Computed values

* Ca2RuO4 (Cmce), +1% biaxial strain in the (001) plane: PET-OMat-S (machine-learned potential) strain energy per atom 1.494 meV atom⁻¹, average in-plane stress (tensile positive) 1.882 GPa
* SnSi7 (Pm), -0.5% biaxial strain in the (001) plane: GFN1-xTB (tight binding) strain energy per atom 0.445 meV atom⁻¹, average in-plane stress (tensile positive) -0.611 GPa
* AlGaO₃ (R32, rhombohedral), +1.5% equibiaxial strain in (0001), other strain components zero: DFT-LDA strain energy per atom 8.073 meV atom⁻¹, average in-plane stress (tensile positive) 9.230 GPa
* alpha-quartz SiO₂ (P3₂21, trigonal), (0001) biaxial strain, ε = -1.6%: Vashishta (force field) strain energy per atom 1.537 meV atom⁻¹, average in-plane stress (tensile positive) -1.233 GPa